crystal; system; functional; remark; energy relative to the wz film [meV per formula unit]
h-BN-like AlN with 25% Sc substitution on the cation sublattice, layers constrained to be planar; on a wurtzite-phase (0001) template at 0% epitaxial strain, single quasirandom Al36Sc12N48 supercell; HSE06 on r2SCAN+rVV10 geometries; not checked against measurements; 280.0
h-BN-like AlN with 8.33% La substitution on the cation sublattice, layers constrained to be planar; on a wurtzite-phase (0001) template at +2% epitaxial strain, single quasirandom Al44La4N48 supercell; r2SCAN+rVV10; not checked against measurements; 322.9
h-BN-like AlN with 16.7% Lu substitution on the cation sublattice, layers constrained to be planar; on a wurtzite-phase (0001) template at -3% epitaxial strain, single quasirandom Al40Lu8N48 supercell; PBEsol; not checked against measurements; 578.1
ZnO with the flat-layer hexagonal structure, held unbuckled; coherent with the wurtzite (0001) plane under -2% biaxial strain; RPA@r2SCAN on r2SCAN+rVV10 geometries; not checked against measurements; 415.8
Ca-Si co-doped h-BN-like AlN (8.33% Ca, 8.33% Si of cation sites), constrained to be planar; on a wurtzite-phase (0001) template at +2% epitaxial strain, single quasirandom Al40Ca4Si4N48 supercell; LDA; not checked against measurements; 277.2
h-BN-like Al0.75Sc0.25N with 16.7% Ga substitution on the cation sublattice, layers constrained to be planar; on a wurtzite-phase (0001) template at +1% epitaxial strain, single quasirandom Al28Sc12Ga8N48 supercell; r2SCAN+rVV10; not checked against measurements; 265.8
h-BN-like GaN with 8.33% La substitution on the cation sublattice, layers constrained to be planar; on a wurtzite-phase (0001) template at -3% epitaxial strain, single quasirandom Ga44La4N48 supercell; r2SCAN+rVV10; not checked against measurements; 558.2
h-BN-like Al0.75Sc0.25N with 8.33% Ga substitution on the cation sublattice, layers constrained to be planar; on a wurtzite-phase (0001) template at -3% epitaxial strain, single quasirandom Al32Sc12Ga4N48 supercell; LDA; not checked against measurements; 520.1
h-BN-like GaN with 16.7% La substitution on the cation sublattice, layers constrained to be planar; on a wurtzite-phase (0001) template at -3% epitaxial strain, single quasirandom Ga40La8N48 supercell; r2SCAN+rVV10; not checked against measurements; 434.1
h-BN-like Al0.67Sc0.33N with 16.7% B substitution on the cation sublattice, layers constrained to be planar; on a wurtzite-phase (0001) template at +2% epitaxial strain, single quasirandom Al24Sc16B8N48 supercell; LDA; not checked against measurements; 192.7
layered hexagonal (held flat) AlN with In on 33.3% of the cation sites; clamped to the wurtzite phase's (0001) plane at -2% biaxial strain, one quasi-random Al32In16N48 cell; HSE06 on r2SCAN+rVV10 geometries; not checked against measurements; 643.4
h-BN-like AlN with 8.33% B substitution on the cation sublattice, layers constrained to be planar; on a wurtzite-phase (0001) template at 0% epitaxial strain, single quasirandom Al44B4N48 supercell; PBEsol; not checked against measurements; 373.6
h-BN-like Al0.67Sc0.33N with 16.7% Ga substitution on the cation sublattice, layers constrained to be planar; on a wurtzite-phase (0001) template at 0% epitaxial strain, single quasirandom Al24Sc16Ga8N48 supercell; r²SCAN; not checked against measurements; 276.8
h-BN-like AlN with 16.7% B substitution on the cation sublattice, layers constrained to be planar; on a wurtzite-phase (0001) template at -2% epitaxial strain, single quasirandom Al40B8N48 supercell; LDA; not checked against measurements; 453.5
h-BN-like AlN with 8.33% In substitution on the cation sublattice, layers constrained to be planar; on a wurtzite-phase (0001) template at +1% epitaxial strain, single quasirandom Al44In4N48 supercell; LDA; not checked against measurements; 371.9
h-BN-like GaN with 33.3% La substitution on the cation sublattice, layers constrained to be planar; on a wurtzite-phase (0001) template at 0% epitaxial strain, single quasirandom Ga32La16N48 supercell; r2SCAN+rVV10; not checked against measurements; 307.0
layered hexagonal (held flat) ZnO with Mg on 50% of the cation sites; clamped to the wurtzite phase's (0001) plane at -3% biaxial strain, one quasi-random Zn24Mg24O48 cell; r²SCAN; not checked against measurements; 364.2
h-BN-like GaN with 16.7% Sc substitution on the cation sublattice, layers constrained to be planar; on a wurtzite-phase (0001) template at +3% epitaxial strain, single quasirandom Ga40Sc8N48 supercell; r2SCAN+rVV10; not checked against measurements; 300.0
layered hexagonal (held flat) GaN with Y on 33.3% of the cation sites; clamped to the wurtzite phase's (0001) plane at +3% biaxial strain, one quasi-random Ga32Y16N48 cell; r²SCAN; not checked against measurements; 225.6
Mg-Ta co-doped h-BN-like AlN (16.7% Mg, 8.33% Ta of cation sites), constrained to be planar; on a wurtzite-phase (0001) template at +1% epitaxial strain, single quasirandom Al36Mg8Ta4N48 supercell; LDA; not checked against measurements; 211.1
h-BN-like Al0.75Sc0.25N with 16.7% La substitution on the cation sublattice, layers constrained to be planar; on a wurtzite-phase (0001) template at +2% epitaxial strain, single quasirandom Al28Sc12La8N48 supercell; r2SCAN+rVV10; not checked against measurements; 221.2
h-BN-like GaN with 16.7% B substitution on the cation sublattice, layers constrained to be planar; on a wurtzite-phase (0001) template at +2% epitaxial strain, single quasirandom Ga40B8N48 supercell; r²SCAN; not checked against measurements; 370.4
h-BN-like GaN with 33.3% In substitution on the cation sublattice, layers constrained to be planar; on a wurtzite-phase (0001) template at -3% epitaxial strain, single quasirandom Ga32In16N48 supercell; LDA; not checked against measurements; 626.3
layered hexagonal (held flat) ZnO with Mg on 33.3% of the cation sites; clamped to the wurtzite phase's (0001) plane at +3% biaxial strain, one quasi-random Zn32Mg16O48 cell; r2SCAN+rVV10; not checked against measurements; 54.7